{"formula": "monoclinic hafnium dioxide", "sg": "P2₁/c, No. 14", "case": "rhodium replacing hafnium, spin magnetic moments of 1 and 0 μB in charge states -2 and -3, respectively, metastable in charge state -2", "xc": "r2SCAN", "remark": "such barriers missed their lab check, and real ones can be far lower", "classical electron-capture energy barrier from the crossing of the configuration-coordinate curves, initial charge -2 [eV]": 0.05, "Marcus barrier for electron capture in charge state -2 [eV]": 0.04}